DFT results

Compound & Symmetry & System & Functional & Remark & Effective activation energy at 300 °C of diffusion by the Co antisite-vacancy pair, formation plus migration [eV] \\
\hline
cubic cobalt disilicide & Fm-3m, cubic & 0.2 at.% excess Co & RPBE + dilute-defect thermodynamics & the same calculation in r2SCAN missed its lab check on diffusion in compounds; a lower path may exist & 4.42 \\